Calculated properties

[PBEsol] CoNiZnO4 (Imma, No. 74), at p = 5 GPa: average volume per atom = 9.3 Å³ per atom
[GFN1-xTB (tight binding)] WSSe (P-6m2, No. 187), -1% equibiaxial strain in (0001) (remark: doubtful: it relaxed to a cell whose proportions differ from the given one's by over 8%): m_e* = 0.63 m0
[HSE06+D3(BJ)] C8H5ClN4 (P-1), +1% biaxial strain in the (001) plane: computed minimum vertical band gap = 3.999 eV
[PBEsol] VSnO4 (I41md, No. 109), spiral magnetic structure, 90° turn angle: N(E) within ~0.4 eV of E_F = 0.409 states/eV per atom, maximum local spin moment = 0.904 Bohr magnetons, energy relative to the ferromagnetically initialized solution = 47.19 meV per V atom
[PBEsol] SrLa2Se2F4 (I4/mmm): average volume per atom = 18.6 Å³ per atom
[r2SCAN] L12 Pt3In (Pm-3m), +0.8% uniaxial strain along [110]: theoretical density = 17.87 g cm⁻³, mean NN distance = 2.838 Å, minimum first-shell coordination distance d_min of Pt = 2.838 Å, first-shell Pt bond distance (max.) = 2.865 Å, average lateral strain = -0.278 %; vs observed: unstrained Pt3In (yixunite, Pm-3m): density 18.33 g/cm³ (given as specific gravity)
[PBEsol] CaPdSn6 (P4/mmm, No. 123): average volume per atom = 27.2 Å³ per atom
[r2SCAN] LaYTa2O8 (I-4) (remark: doubtful): reciprocal of the direction-averaged inverse hole effective mass = 1.984 m0
[HSE06] Mn2CoGe (P4/mmm, No. 123) (remark: doubtful: it relaxed to a cell whose proportions differ from the given one's by over 8%): average volume per atom = 14.9 Å³ per atom
[PBE+U] Ba2IrCrO6 (Fm-3m, No. 225): total magnetic moment per atom = 0.10 μB/atom
[r2SCAN+rVV10] ScGe2GaTe5 (P3m1, No. 156): E_f = -0.45 eV per atom
[r2SCAN] ScRh4In3 (R-3m, No. 166): N(E) within ~0.2 eV of E_F = 0.485 states/eV per atom, Voigt–Reuss–Hill shear modulus = 59.87 GPa, Young's modulus E in the Hill approximation = 160.6 GPa, C11 = 266.5 GPa, C12 = 127.8 GPa, C13 = 106.6 GPa